{"formula": "Zr4PdAg", "sg": "P4/mmm, No. 123", "xc": "DFT (r2SCAN)", "bulk modulus [GPa]": 118}
{"formula": "LiBiF6 (lithium hexafluorobismuthate)", "sg": "R-3, No. 148", "xc": "DFT (r2SCAN)", "bulk modulus [GPa]": 20}
{"formula": "Sc2AgIn3", "sg": "Pmm2, No. 25", "xc": "DFT (r2SCAN)", "bulk modulus [GPa]": 76}
{"formula": "Ti6Ni2N", "sg": "C2/m, No. 12", "xc": "DFT (r2SCAN)", "bulk modulus [GPa]": 156}